First-principles data

pristine surface of amorphous HfO2, O atom (in C2H5O; bonded to C, and to Hf of the surface; accepting an H bond from O) of reacted EtOH (split into C2H5O (on Hf) and H (on O)), θ = 0.84 nm⁻²
functional: r2SCAN on r2SCAN+rVV10 geometries
remark: one small patch, and a learned potential made the glass; other products may be lower
ground-state partial charge on O from Bader analysis: -1.23 e
Q_Bader of O (final state, incl. core-hole charge): -0.72 e
Bader electrons gained by the adsorbate upon core-hole creation (overestimates the charge transfer): 0.28

amorphous SiO2 bearing 4.1 OH groups per square nanometer, surface O atom (bonded to Si, and to Ge of the adsorbate; 0.7 Å below the adsorbate-free surface's top heavy atom; one of 2 alike) beside the adsorbed product of the step O-H* + O-GeF3* → (O)2GeF2* + HF (earlier: GeF4 binds at O-H and loses F as HF), θ = 0.69 nm⁻²
functional: r2SCAN on r2SCAN+rVV10 geometries
remark: one small patch, and a learned potential made the glass; the surface is metastable, as it has a lower form; the product may have lower forms
ground-state partial charge on O from Bader analysis: -1.45 e
Q_Bader of O (final state, incl. core-hole charge): -0.81 e
peak-to-peak variation of the initial-state oxygen 1s shift among like atoms: 0.16 eV